Computed values

[r2SCAN molecular dynamics] bare W(100) slab, one impact of a neutral 25 eV He atom, 0° incidence along the surface normal, b = 1.21 Å and b = 1.58 Å for two top-layer W atoms, T_s = 0 K, when the projectile feels the largest force (remark: one trajectory, not a mean): force felt by the impacting particle = 64.0 eV/Å, distance between the projectile and the nearest W atom = 1.09 Å, kinetic energy of the projectile = 1.15 eV
[r2SCAN molecular dynamics] bare Ru(0001) slab, one impact of a neutral 5 eV Cl atom, incidence along the surface normal, lateral distance 0.77 Å to an Ru at the top and 1.30 Å to an Ru 2.0 Å below the top, slab temperature 0 K, at peak projectile force (remark: one trajectory, not a mean): force felt by the impacting particle = 26.7 eV/Å, distance between the projectile and the nearest Ru atom = 1.70 Å, depth of the incident particle beneath the highest host atom (negative when above) = -1.46 Å